LiTaCo2H6 in Fm-3m by DFT (r2SCAN) => heat of formation -0.03 eV/atom